First-principles data

Within rev-vdW-DF2//r2SCAN+rVV10, the reaction OctPO3H2 → C8H18O3P* + H* (by C-H scission; OctPO3H2 = octylphosphonic acid) on bare Ru(0001) surface (1.57 nm² periodic slab model) (remark: not checked against measurements) is found to have a reaction energy before product desorption, relative to the separated reactants, with the surface annealed of -2.19 eV.